Simulation summary

With vdW-DF2, we obtain for CuCdAlS3(010) surface in Cm (thickness t = 5.7 Å) an ionization energy of 5.3 eV.

With DFT-HSE06, we obtain for the Zn_Au defect in Heusler ZrAu2In in Fm-3m (1 out of 16) (remark: doubtful) a substitutional energy of 0.9 eV.

With DFT-HSE06, we obtain for TiNiAl2(110) surface in P4/mmm (thickness t = 6.0 Å) (remark: doubtful: it includes the strain energy of another functional's geometry) a surface formation energy of 2.0 J m-2.

Calculations on Au3Cu(110) surface in Pmmm (thickness t = 4.1 Å) with DFT-PBEsol yield a workfunction of 5.3 eV.